DFT results

At the DFT (LDA) level, Pb₂HfSnO₆ (space group #123) shows an electron effective mass of 0.27 m₀.
According to DFT-PBE, AlSc4N5 (space group I4/m) (remark: doubtful: the gap is so narrow that the bands may be inverted) has an electron effective mass of 0.26 m₀.
At the DFT-PBE level, Tl₂ZnTiS₄ (space group #12) (+4.5% shear strain between [100] and [010]) (remark: doubtful) shows an electron effective mass of 0.58 m₀.
According to DFT-PBE, Ge₂SiN₄ (space group #74) (-2% biaxial strain in the (001) plane) has an electron effective mass of 0.39 m₀.
At the LAK level, Ca2NF (space group P-3m1) shows an electron effective mass of 0.37 m₀.
According to DFT-PBE, Y2ZnP2Br2 (space group R3m) (on the lattice of Y2CdP2Br2) (remark: doubtful: the gap is so narrow that the bands may be inverted) has an electron effective mass of 0.22 m₀.
According to revPBE, PbSnZr₂O₆ (space group #123) (remark: doubtful) has an electron effective mass of 0.28 m₀.
According to r2SCAN+D3(BJ), In3GaTe2S2 (space group P3m1) (-0.75% biaxial strain in the (0001) plane) has an electron effective mass of 0.15 m₀.